Relaxed structures from a DFT study of interstitial O at the As core of the 90° Shockley partial in GaAs (F-43m)

They can include metastable forms and reference structures, such as a clean host or a free molecule. Learned potentials proposed many of the starting structures, and made any amorphous part.

The defect in the dipole's cell (As288Ga288O), relaxed in r2SCAN:
577
Lattice="19.6274 -19.6999 0.0151 21.968 19.6999 -0.0305 0 0 16.0337" pbc="T T T"
Ga 22.722 -15.997 0.009
As 22.623 -13.539 0.006
Ga 18.004 -12.706 0.008
As 10.983 -10.236 0.013
As 17.971 -10.246 0.006
Ga 20.291 -9.432 0.005
As 20.325 -6.973 0.007
As 27.2 -6.993 0.001
Ga 22.642 -6.151 0.004
Ga 29.504 -6.21 0.018
Ga 8.596 -6.111 0.015
As 29.562 -3.753 0.005
As 36.226 -3.793 -0.009
As 8.503 -3.656 0.016
As 22.764 -3.69 0.004
Ga 3.81 -2.863 0.014
Ga 18.192 -2.866 0.002
Ga 25.082 -2.86 -0.004
As 18.537 -0.423 0.003
Ga 1.106 0.417 0.024
As 35.452 2.835 -0.016
As 21.143 2.871 -0.002
As 14.359 2.999 -0.009
Ga 16.641 3.748 0.002
Ga 23.473 3.709 -0.004
Ga 30.574 3.702 0.011
As 16.711 6.183 0.008
As 23.584 6.164 -0.002
As 30.591 6.164 -0.007
Ga 19.004 6.989 0.001
Ga 25.914 6.979 -0.001
Ga 32.943 6.979 -0.015
As 12.132 9.408 -0.01
As 19.025 9.435 0.006
As 25.948 9.44 -0.003
Ga 14.429 10.2 0.028
Ga 21.321 10.265 -0.005
Ga 28.272 10.267 0.007
As 21.281 12.72 -0.007
As 28.246 12.73 -0.008
Ga 16.687 13.464 -0.006
Ga 23.584 13.545 -0.012
As 23.474 16 -0.02
Ga 18.849 16.802 -0.02
As 3.446 -0.414 0.079
Ga 7.908 0.398 0.057
As 14.404 12.64 0.071
Ga 31.87 -3.028 0.195
Ga 13.888 0.617 0.27
As 32.465 -0.642 0.629
Ga 11.644 0.608 1.303
As 34.72 -0.606 1.733
Ga 12.18 -6.046 1.941
As 12.242 -3.565 1.851
As 28.814 -0.481 1.945
Ga 24.334 0.428 1.946
As 10.97 2.929 1.895
Ga 8.703 7.007 1.945
As 16.977 -16.813 2.008
Ga 19.284 -15.984 2.014
As 19.169 -13.532 2.01
As 26.045 -13.507 1.988
Ga 14.475 -12.73 2.009
Ga 21.476 -12.715 2.008
As 14.47 -10.251 2.005
As 21.439 -10.259 2.007
As 28.305 -10.26 1.99
Ga 30.614 -9.512 2.004
Ga 9.818 -9.383 2.026
Ga 16.804 -9.427 2.012
Ga 23.741 -9.434 2.007
As 30.601 -7.081 2.013
As 16.843 -6.96 2.018
As 23.769 -6.98 2.006
As 9.829 -6.892 2.014
Ga 26.073 -6.174 2.003
Ga 19.179 -6.15 2.012
As 5.025 -3.667 2.025
As 19.308 -3.69 2.018
As 26.169 -3.714 2.001
Ga 35.109 -3.022 2.009
Ga 21.644 -2.856 2.005
Ga 28.476 -2.936 2.002
Ga 14.685 -2.807 1.979
As 21.978 -0.408 1.991
Ga 17.501 0.41 2.033
Ga 39.262 0.433 1.975
As 4.237 2.872 1.998
As 17.718 2.867 2.005
As 24.642 2.875 1.988
As 31.705 2.887 2.018
Ga 34.155 3.603 1.97
Ga 20.02 3.698 2.005
Ga 27.017 3.672 1.992
Ga 6.492 3.752 1.959
Ga 13.212 3.817 1.969
As 27.093 6.141 1.997
As 34.107 6.097 1.981
As 13.27 6.236 2.002
As 20.13 6.153 2.004
Ga 29.441 6.947 2.037
Ga 15.574 6.981 2.012
Ga 22.437 6.987 2.002
As 15.581 9.418 2.028
As 22.473 9.445 2.001
As 29.464 9.435 2.01
Ga 17.87 10.24 2.01
Ga 24.788 10.273 2
As 17.83 12.688 2.01
As 24.762 12.733 1.995
Ga 20.115 13.526 1.998
Ga 27.079 13.573 2
As 20.001 15.979 1.986
Ga 22.282 16.819 1.981
As 21.95 19.275 1.986
Ga 32.887 -6.307 2.116
Ga 7.346 -2.79 2.063
As 15.212 -0.398 2.06
Ga 4.649 0.424 2.064
As 32.855 -3.867 2.228
As 7.031 -0.337 2.202
Ga 31.037 0.535 2.167
As 11.756 -0.361 3.632
Ga 11.193 -2.749 3.912
As 38.052 -0.425 3.914
Ga 27.691 0.41 3.909
Ga 35.655 0.425 3.889
Ga 9.858 3.799 3.923
As 9.846 6.231 3.942
As 20.438 -16.824 4.015
Ga 22.73 -15.996 4.019
As 15.672 -13.541 4.009
As 22.617 -13.545 4.013
Ga 17.997 -12.718 4.012
Ga 24.908 -12.725 4.007
As 10.982 -10.26 4.022
As 17.97 -10.259 4.011
As 24.862 -10.279 4.009
Ga 27.157 -9.485 3.999
Ga 13.305 -9.384 4.002
Ga 20.29 -9.441 4.011
As 27.149 -7.051 4.01
As 20.328 -6.983 4.011
As 13.324 -6.896 3.981
Ga 29.456 -6.342 4.016
Ga 22.641 -6.153 4.009
Ga 15.681 -6.107 4.02
Ga 8.674 -5.998 4.025
As 29.427 -3.923 4.014
As 36.231 -3.765 4.035
As 22.764 -3.696 4.005
As 15.779 -3.641 4.03
As 8.7 -3.491 4.029
Ga 3.784 -2.875 4.017
Ga 25.079 -2.87 4.003
Ga 18.161 -2.848 4.019
As 3.442 -0.421 4.015
As 25.377 -0.418 3.98
Ga 1.125 0.422 3.992
Ga 14.054 0.395 4.047
Ga 20.872 0.421 4.025
O 31.424 0.452 3.964
As 28.162 2.83 4.02
As 14.286 2.868 3.957
As 21.157 2.872 4.004
As 35.391 2.867 3.977
As 7.574 2.997 3.988
Ga 16.58 3.681 4.002
Ga 23.489 3.704 3.996
Ga 37.738 3.699 3.97
As 16.682 6.136 4.012
As 23.598 6.165 4
Ga 32.936 6.946 4
Ga 12.136 7.013 4.004
Ga 18.981 6.959 4.006
Ga 25.929 6.988 3.999
As 12.128 9.442 4.012
As 19.011 9.412 4.007
As 25.972 9.458 3.998
Ga 14.437 10.192 4.039
Ga 21.308 10.25 4.004
Ga 28.302 10.305 4.005
As 21.271 12.706 4
As 28.307 12.789 3.997
Ga 16.686 13.483 4.021
Ga 23.572 13.533 3.995
As 23.455 15.988 3.985
Ga 18.846 16.825 3.981
As 18.524 -0.406 4.077
Ga 30.593 3.566 4.101
As 30.602 6.075 4.062
As 14.42 12.623 4.081
Ga 31.66 -3.135 4.245
Ga 8.071 0.608 4.288
As 31.143 -0.797 5.159
Ga 10.309 0.598 5.326
As 28.76 -0.638 5.851
As 34.755 -0.482 5.947
Ga 39.245 0.42 5.921
As 10.941 2.922 5.905
As 16.952 -16.824 6.008
Ga 19.267 -15.997 6.015
As 19.157 -13.542 6.019
As 26.043 -13.505 6.025
Ga 14.504 -12.704 6.014
Ga 21.467 -12.726 6.019
As 21.427 -10.271 6.018
As 28.306 -10.263 6.004
As 14.483 -10.235 6.003
Ga 23.728 -9.45 6.011
Ga 30.607 -9.489 6.032
Ga 9.817 -9.39 6.024
Ga 16.815 -9.424 6.013
As 30.599 -7.058 6.043
As 16.854 -6.964 6.009
As 23.746 -7.002 6.017
As 9.828 -6.899 6.026
Ga 19.187 -6.152 6.013
Ga 26.048 -6.217 6.018
Ga 12.175 -6.05 6.005
As 26.099 -3.775 6.024
As 4.999 -3.698 6.012
As 19.317 -3.697 6.009
As 12.229 -3.563 6.004
Ga 28.386 -3.044 6.015
Ga 21.652 -2.863 6.011
Ga 35.081 -2.942 6.027
Ga 7.306 -2.81 6.011
As 21.991 -0.417 6.017
Ga 24.31 0.438 5.997
As 4.233 2.877 6.011
As 17.697 2.863 6.011
As 24.624 2.883 6.007
Ga 13.231 3.71 5.97
Ga 20.014 3.686 6.004
Ga 26.982 3.696 6.001
Ga 34.225 3.684 6.033
Ga 6.498 3.754 6.017
As 20.124 6.146 6.009
As 34.149 6.149 6.005
As 13.256 6.16 5.991
As 27.081 6.158 6.009
Ga 8.708 6.997 5.964
Ga 15.554 6.954 6.017
Ga 22.435 6.976 6.003
Ga 29.427 6.969 6.031
As 15.574 9.397 6.038
As 22.469 9.434 6.005
As 29.458 9.448 6.015
Ga 17.868 10.218 6.011
Ga 24.784 10.258 6.001
As 17.839 12.665 6.01
As 24.751 12.717 5.997
Ga 20.116 13.529 6.001
Ga 27.067 13.549 5.994
As 20.004 15.987 5.987
Ga 22.286 16.827 5.987
As 21.971 19.287 5.961
Ga 32.899 -6.311 6.104
Ga 14.641 -2.78 6.056
As 6.75 -0.401 6.092
Ga 4.47 0.414 6.052
Ga 17.324 0.418 6.072
As 32.874 -3.874 6.195
As 14.931 -0.331 6.197
As 31.905 2.801 6.152
Ga 32.582 0.457 6.669
As 10.198 -0.387 7.636
Ga 10.814 -2.774 7.911
Ga 27.842 0.415 7.94
Ga 35.941 0.382 7.888
Ga 9.873 3.768 7.925
As 20.429 -16.825 8.022
Ga 22.722 -15.997 8.024
As 15.677 -13.533 8.022
As 22.623 -13.54 8.022
Ga 18 -12.711 8.025
Ga 24.906 -12.681 8.016
As 10.979 -10.251 8.033
As 17.967 -10.251 8.023
As 24.878 -10.238 8.017
Ga 13.313 -9.414 8.011
Ga 20.287 -9.436 8.023
Ga 27.182 -9.441 8.008
As 20.32 -6.977 8.024
As 27.201 -6.992 8.022
As 13.354 -6.941 7.988
Ga 22.636 -6.155 8.023
Ga 29.507 -6.206 8.043
Ga 8.595 -6.113 8.03
Ga 15.703 -6.139 8.016
As 36.232 -3.801 8.009
As 8.503 -3.657 8.031
As 15.831 -3.683 8.011
As 22.753 -3.694 8.024
As 29.566 -3.746 8.042
Ga 3.81 -2.863 8.027
Ga 18.19 -2.868 8.018
Ga 25.068 -2.864 8.024
As 18.535 -0.424 8.017
As 25.468 -0.419 7.965
As 38.236 -0.439 7.965
Ga 1.107 0.417 8.032
Ga 20.855 0.422 8.001
As 35.444 2.82 8.015
As 7.629 2.878 7.998
As 21.143 2.871 8.013
As 28.176 2.852 7.988
As 14.36 2.998 8.007
Ga 16.642 3.748 8.016
Ga 23.474 3.708 8.01
Ga 37.756 3.709 8
As 30.597 6.106 8.038
As 9.84 6.202 7.962
As 16.711 6.183 8.022
As 23.583 6.163 8.013
Ga 12.138 6.974 7.993
Ga 19.004 6.989 8.014
Ga 25.913 6.977 8.013
Ga 32.935 6.959 8.009
As 12.132 9.406 8.006
As 19.024 9.436 8.019
As 25.947 9.438 8.011
Ga 14.431 10.192 8.046
Ga 21.32 10.264 8.009
Ga 28.273 10.263 8.019
As 21.281 12.72 8.005
As 28.246 12.727 8.006
Ga 16.691 13.457 8.01
Ga 23.583 13.545 8.001
As 23.473 16 7.991
Ga 18.853 16.797 7.997
As 3.447 -0.413 8.09
Ga 7.908 0.397 8.073
Ga 30.582 3.619 8.087
As 14.409 12.631 8.093
Ga 31.884 -3.027 8.262
Ga 13.888 0.616 8.285
As 32.483 -0.649 8.869
Ga 11.644 0.607 9.318
As 34.784 -0.631 9.798
As 12.241 -3.565 9.867
As 10.97 2.929 9.911
As 16.986 -16.815 10.023
Ga 19.29 -15.983 10.029
As 19.171 -13.532 10.026
As 26.045 -13.508 10.005
Ga 14.471 -12.743 10.028
Ga 21.477 -12.715 10.025
As 14.466 -10.26 10.023
As 21.439 -10.26 10.023
As 28.305 -10.262 10.007
Ga 30.615 -9.516 10.021
Ga 9.816 -9.383 10.04
Ga 16.801 -9.432 10.03
Ga 23.741 -9.434 10.024
As 30.607 -7.088 10.03
As 16.839 -6.964 10.035
As 23.768 -6.982 10.024
As 9.828 -6.892 10.029
Ga 19.175 -6.152 10.03
Ga 26.072 -6.176 10.022
Ga 12.179 -6.047 9.957
As 5.023 -3.665 10.039
As 19.301 -3.692 10.036
As 26.164 -3.718 10.021
Ga 35.127 -3.056 10.043
Ga 21.634 -2.858 10.025
Ga 28.467 -2.931 10.039
Ga 14.685 -2.808 9.995
As 28.789 -0.475 9.979
As 21.956 -0.409 10.011
Ga 17.501 0.41 10.048
Ga 24.302 0.43 9.966
Ga 39.287 0.433 9.985
As 4.237 2.872 10.013
As 17.717 2.868 10.021
As 24.631 2.875 10.008
Ga 34.155 3.573 10.018
Ga 20.019 3.698 10.02
Ga 27.004 3.675 10.014
Ga 6.492 3.751 9.976
Ga 13.212 3.816 9.986
As 27.085 6.144 10.015
As 34.1 6.075 10.005
As 13.271 6.235 10.018
As 20.128 6.153 10.019
Ga 8.703 7.006 9.962
Ga 15.576 6.977 10.028
Ga 22.435 6.988 10.017
Ga 29.433 6.951 10.046
As 15.584 9.412 10.044
As 22.471 9.446 10.016
As 29.461 9.438 10.024
Ga 17.873 10.235 10.025
Ga 24.786 10.274 10.014
As 17.835 12.682 10.026
As 24.76 12.734 10.009
Ga 20.119 13.521 10.013
Ga 27.077 13.575 10.011
As 20.009 15.975 10
Ga 22.288 16.816 9.995
As 21.967 19.273 9.998
Ga 32.895 -6.32 10.139
Ga 7.345 -2.789 10.077
As 15.211 -0.399 10.076
Ga 4.648 0.424 10.079
As 31.701 2.779 10.143
As 7.03 -0.337 10.217
As 32.871 -3.89 10.275
Ga 31.024 0.411 10.508
As 11.756 -0.36 11.649
Ga 11.193 -2.748 11.928
As 38.105 -0.429 11.932
Ga 27.645 0.407 11.931
Ga 35.74 0.422 11.9
Ga 9.858 3.798 11.94
As 20.441 -16.823 12.031
Ga 22.733 -15.995 12.036
As 15.68 -13.538 12.027
As 22.619 -13.544 12.03
Ga 18.003 -12.715 12.028
Ga 24.91 -12.724 12.024
As 10.981 -10.255 12.037
As 17.973 -10.257 12.028
As 24.865 -10.277 12.025
Ga 27.16 -9.482 12.016
Ga 13.305 -9.382 12.018
Ga 20.292 -9.439 12.027
As 20.328 -6.982 12.028
As 27.157 -7.048 12.025
As 13.324 -6.894 11.998
Ga 29.466 -6.339 12.032
Ga 22.64 -6.153 12.026
Ga 15.68 -6.107 12.037
Ga 8.673 -5.994 12.039
As 29.459 -3.923 12.022
As 22.758 -3.698 12.023
As 15.777 -3.641 12.047
As 8.699 -3.488 12.045
Ga 3.785 -2.876 12.034
Ga 25.071 -2.873 12.02
Ga 18.158 -2.848 12.037
As 3.445 -0.421 12.033
As 25.344 -0.42 11.996
Ga 1.131 0.422 12.01
Ga 20.861 0.423 12.047
As 28.146 2.834 12.04
As 14.286 2.868 11.974
As 21.151 2.873 12.022
As 35.426 2.861 12.001
As 7.573 2.997 12.005
Ga 16.581 3.68 12.02
Ga 23.481 3.708 12.013
Ga 37.76 3.706 11.988
As 16.682 6.135 12.03
As 9.846 6.229 11.959
As 23.593 6.169 12.016
Ga 12.137 7.01 12.021
Ga 18.981 6.958 12.024
Ga 25.922 6.994 12.014
Ga 32.94 6.953 12.016
As 12.13 9.437 12.028
As 19.012 9.411 12.026
As 25.968 9.464 12.014
Ga 21.309 10.249 12.022
Ga 28.296 10.317 12.014
As 21.273 12.705 12.018
As 28.304 12.797 12.009
Ga 16.696 13.469 12.042
Ga 23.574 13.533 12.012
As 23.456 15.987 12.003
Ga 18.863 16.816 12
As 36.253 -3.783 12.062
As 18.517 -0.405 12.096
Ga 14.055 0.395 12.064
Ga 30.567 3.625 12.133
As 30.593 6.111 12.077
Ga 14.441 10.182 12.057
As 14.43 12.609 12.1
Ga 31.668 -3.051 12.263
Ga 8.069 0.607 12.304
As 31.145 -0.645 12.794
Ga 10.308 0.598 13.343
As 28.846 -0.62 13.794
As 34.802 -0.475 13.923
Ga 39.265 0.423 13.947
As 10.94 2.921 13.922
As 16.965 -16.822 14.027
Ga 19.276 -15.994 14.034
As 19.163 -13.539 14.036
As 26.043 -13.506 14.042
Ga 14.513 -12.694 14.03
Ga 21.471 -12.722 14.036
As 21.432 -10.267 14.034
As 28.308 -10.263 14.02
As 14.487 -10.228 14.019
Ga 30.61 -9.49 14.048
Ga 9.818 -9.381 14.039
Ga 16.819 -9.419 14.03
Ga 23.733 -9.444 14.027
As 16.856 -6.961 14.026
As 23.754 -6.994 14.031
As 9.828 -6.893 14.041
Ga 26.058 -6.204 14.03
Ga 19.189 -6.15 14.031
Ga 12.176 -6.046 14.022
As 26.124 -3.757 14.031
As 4.999 -3.697 14.031
As 19.317 -3.695 14.027
As 12.229 -3.561 14.021
Ga 28.42 -3.025 14.002
Ga 21.652 -2.862 14.029
Ga 35.085 -2.941 14.033
Ga 7.306 -2.809 14.029
As 21.985 -0.415 14.037
Ga 24.301 0.442 14.017
As 4.233 2.877 14.029
As 17.696 2.864 14.031
As 24.616 2.887 14.023
Ga 13.231 3.709 13.987
Ga 20.012 3.687 14.024
Ga 26.97 3.703 14.015
Ga 34.24 3.701 14.036
Ga 6.498 3.754 14.035
As 20.123 6.147 14.028
As 13.257 6.159 14.009
As 27.075 6.166 14.024
As 34.158 6.163 14.017
Ga 8.708 6.998 13.98
Ga 15.555 6.952 14.037
Ga 22.434 6.977 14.022
Ga 29.409 7.009 14.038
As 22.469 9.435 14.024
As 29.451 9.476 14.025
Ga 17.87 10.215 14.032
Ga 24.784 10.26 14.02
As 17.843 12.661 14.035
As 24.751 12.718 14.015
Ga 20.119 13.527 14.021
Ga 27.066 13.551 14.012
As 20.01 15.986 14.011
Ga 22.292 16.826 14.008
As 21.984 19.286 13.983
As 30.605 -7.06 14.056
Ga 32.902 -6.302 14.107
Ga 14.64 -2.779 14.074
As 6.749 -0.4 14.111
Ga 4.469 0.414 14.072
Ga 17.323 0.419 14.093
As 31.914 2.837 14.135
As 15.576 9.395 14.059
As 32.877 -3.869 14.182
As 14.93 -0.33 14.216
Ga 32.577 0.452 14.427
As 10.198 -0.387 15.653
Ga 10.815 -2.773 15.929
Ga 27.886 0.419 15.929
Ga 35.935 0.397 15.891
Ga 9.873 3.768 15.942
As 20.43 -16.824 16.043
As 15.682 -13.525 16.039
Ga 24.905 -12.681 16.033
As 24.877 -10.237 16.034
Ga 13.317 -9.406 16.027
Ga 27.181 -9.441 16.023
As 13.357 -6.935 16.004
Ga 15.706 -6.135 16.033
As 15.833 -3.68 16.029
As 25.499 -0.417 15.959
As 38.229 -0.434 15.979
Ga 20.857 0.423 16.023
As 7.629 2.878 16.015
As 28.188 2.865 15.988
Ga 37.762 3.717 16.013
As 9.84 6.202 15.979
Ga 12.138 6.976 16.011
